At the GGA-PBEsol level, FrCs3I4 [Cmmm] shows a me* of 0.33 m_0.